{"compound": "Si–Cl bond rupture in liquid water by H2O attack on SiH(SiH3)2–Cl (a model cluster for halogen-etched Si)", "system": "3 further explicit waters, in pure water, associative path", "method": "DLPNO-CCSD(T)/CBS//B3LYP-D4 plus ωB97M-V/SMD solvation", "remark": "this method missed its lab check; the change with temperature is unreliable; rough, as its top isn't a saddle", "log10 k (Eyring, per bond, k in s⁻¹, 80 °C, pure water)": 6.1, "log10 k (Eyring, per bond, k in s⁻¹, 160 °C, pure water)": 5.9}
{"compound": "breaking of the Si–O bond in the SiO2 model compound Si(OSiH3)2(OH)-OSiH3 by HF combined with ethanoic acid under aqueous conditions", "system": "3 further explicit waters, etchant at 1 mol/L, its parts already together, associative path", "method": "PBE0-D3(BJ)/SMD//B3LYP-D4", "remark": "this method missed its lab check; the change with temperature is unreliable", "common logarithm of the transition-state theory (TST) rate per bond per second with 1 molar pre-associated etchant at 80 °C": 3.0}
{"compound": "aqueous-phase scission of the silicon–nitrogen bond in Si(NH2)3-N(CH3)2 (a molecular model for SiCN) by the F⁻ ion", "system": "3 further explicit waters, etchant at 1 mol/L, associative path", "method": "PBE0-D3(BJ)/SMD//B3LYP-D4", "remark": "this method missed its lab check; the change with temperature is unreliable; ωB97M-V's Si-N barriers are far below those from measured etch rates", "log10 of the Eyring rate constant per bond (s⁻¹) at 80 °C and 1 M etchant": 0.1}
{"compound": "attack of H2O2 on the oxidized tantalum nitride surface model TaO(OH)2-NHTaO(OH)2 in water that cleaves Ta–N and leaves O–O intact", "system": "3 further explicit waters, etchant at 1 mol/L, a path on which the metal first binds the new group", "method": "LC-ωPBE-D3(BJ)/SMD//B3LYP-D4", "remark": "this method missed its lab check; the change with temperature is unreliable; rough, as its top isn't a saddle; the metal has fewer neighbors than in many solids, so may react far more easily than its film; the metal may hold too few waters; ωB97M-V's barriers on metals are below measured ones; forms with a further bridge, which can be much lower, were left out", "log10 of the Eyring rate constant per bond (s⁻¹) at 80 °C and 1 M etchant": 7.9}
{"compound": "the aqueous cleavage of the Si-N bond of SiCl(OH)2-NHSiH3 (a cluster model of nitride with leftover Cl) by water", "system": "3 further explicit waters, in pure water, associative path", "method": "ωB97M-V/C-PCM//B3LYP-D4", "remark": "this method missed its lab check; the change with temperature is unreliable; ωB97M-V's Si-N barriers are far below those from measured etch rates", "log10 k (Eyring, per bond, k in s⁻¹, 80 °C, pure water)": 2.4, "log10 k (Eyring, per bond, k in s⁻¹, 160 °C, pure water)": 2.5}
{"compound": "Si–C bond-breaking reaction of Si(OH)3-CH2SiH3 (a cluster modeling SiC or SiCO) with HF2⁻ in water", "system": "1 further explicit water, etchant at 1 mol/L, associative path", "method": "PBE0-D3(BJ)/SMD//B3LYP-D4", "remark": "this method missed its lab check; the change with temperature is unreliable; B3LYP-D4 and ωB97M-V disagree, so the saddle may be misplaced; with so few waters the separated reactants lie too high, so the etchant seems too reactive", "log10 of the Eyring rate constant per bond (s⁻¹) at 80 °C and 1 M etchant": -8.9}
{"compound": "breaking of the silicon-silicon bond in SiF3-SiH3 (a molecular model of silicon) by the F⁻ ion in water", "system": "3 further explicit waters, etchant at 1 mol/L, associative path", "method": "r2SCAN-D4/SMD//B3LYP-D4", "remark": "this method missed its lab check; the change with temperature is unreliable", "log10 of the Eyring rate constant per bond (s⁻¹) at 80 °C and 1 M etchant": 2.8}
{"compound": "breaking of the silicon-silicon bond in Si(OH)3-SiH3 (a molecular model of silicon) by the F⁻ ion in water", "system": "6 further explicit waters, etchant at 1 mol/L, associative path", "method": "PBE0-D3(BJ)/SMD//B3LYP-D4", "remark": "this method missed its lab check; the change with temperature is unreliable", "log10 of the Eyring rate constant per bond (s⁻¹) at 80 °C and 1 M etchant": 4.8}
{"compound": "H3O⁺-assisted hydrolysis of TaO(OH)2–OTaO(OH)2 (a cluster mimicking Ta2O5) at the Ta–O bond in water", "system": "no further explicit waters, etchant at 1 mol/L, hydrolysis", "method": "r2SCAN-D4/SMD//B3LYP-D4", "remark": "this method missed its lab check; the change with temperature is unreliable; the metal has fewer neighbors than in many solids, so may react far more easily than its film; the metal may hold too few waters; with so few waters the separated reactants lie too high, so the etchant seems too reactive; ωB97M-V's barriers on metals are below measured ones; forms with a further bridge, which can be much lower, were left out", "log10 of the Eyring rate constant per bond (s⁻¹) at 80 °C and 1 M etchant": 4.3, "log10 of the Eyring rate constant per bond (s⁻¹) at 160 °C and 1 M etchant": 5.9}
{"compound": "the aqueous cleavage of the Si-Sb bond of SiH2(OH)-SbH2 (a cluster model of antimony-doped silicon) by F⁻", "system": "3 further explicit waters, etchant at 1 mol/L, associative path", "method": "DLPNO-CCSD(T)/CBS//B3LYP-D4 plus ωB97M-V/SMD solvation", "remark": "this method missed its lab check; the change with temperature is unreliable", "log10 of the Eyring rate constant per bond (s⁻¹) at 80 °C and 1 M etchant": 4.2}
{"compound": "the aqueous cleavage of the Ge-O bond of Ge(OH)F2-OGe(OH)3 (a cluster model of GeO2) by OH⁻", "system": "3 further explicit waters, etchant at 1 mol/L, associative path", "method": "PBE0-D3(BJ)/SMD//B3LYP-D4", "remark": "this method missed its lab check; the change with temperature is unreliable", "log10 of the Eyring rate constant per bond (s⁻¹) at 80 °C and 1 M etchant": 4.1}
{"compound": "aqueous Ga-As scission with HBr as the etching species (Ga(OH)2(H2O)-AsH2 cluster for GaAs)", "system": "3 further explicit waters, etchant at 1 mol/L, its parts already together, a path on which the metal first binds the new group", "method": "r2SCAN-D4/SMD//B3LYP-D4", "remark": "this method missed its lab check; the change with temperature is unreliable; the metal has fewer neighbors than in many solids, so may react far more easily than its film; the metal may hold too few waters; ωB97M-V's barriers on metals are below measured ones", "common logarithm of the transition-state theory (TST) rate per bond per second with 1 molar pre-associated etchant at 80 °C": 3.0}
{"compound": "OH⁻ attack on a Si(OH)3-NHBH2 cluster representing SiBN with Si–N bond rupture in aqueous medium", "system": "3 further explicit waters, etchant at 1 mol/L, associative path", "method": "ωB97M-V/C-PCM//B3LYP-D4", "remark": "this method missed its lab check; the change with temperature is unreliable; ωB97M-V's Si-N barriers are far below those from measured etch rates", "log10 of the Eyring rate constant per bond (s⁻¹) at 80 °C and 1 M etchant": 3.3}
{"compound": "the aqueous cleavage of the Si-H bond of Si(SiH3)F2-H (a cluster model of silicon) by HF2⁻", "system": "3 further explicit waters, etchant at 1 mol/L, associative path", "method": "ωB97M-V/C-PCM//B3LYP-D4", "remark": "this method missed its lab check; the change with temperature is unreliable", "log10 of the Eyring rate constant per bond (s⁻¹) at 80 °C and 1 M etchant": 5.9}
{"compound": "breaking of the silicon-silicon bond in SiH(SiH3)2-SiH3 (a molecular model of silicon) by the H2F3⁻ ion in water", "system": "3 further explicit waters, etchant at 1 mol/L, associative path", "method": "LC-ωPBE-D3(BJ)/SMD//B3LYP-D4", "remark": "this method missed its lab check; the change with temperature is unreliable", "log10 of the Eyring rate constant per bond (s⁻¹) at 80 °C and 1 M etchant": -7.6}
{"compound": "water attack on the SiN_x model cluster Si(NH2)2(OH)-NH2 in the aqueous phase with rupture of the Si–N bond", "system": "3 further explicit waters, in pure water, associative path", "method": "DLPNO-CCSD(T)/CBS//B3LYP-D4 plus ωB97M-V/SMD solvation", "remark": "this method missed its lab check; the change with temperature is unreliable; ωB97M-V's Si-N barriers are far below those from measured etch rates", "log10 k (Eyring, per bond, k in s⁻¹, 80 °C, pure water)": 1.6, "log10 k (Eyring, per bond, k in s⁻¹, 160 °C, pure water)": 2.1}